First-principles data

| Crystal | Space group | Method | Mean distance from the Ba site to its first shell of neighbours [Å] |
|---|---|---|---|
| AsBa₄N₂PZn₂ | No. 6 | HSE06 hybrid DFT | 2.788 |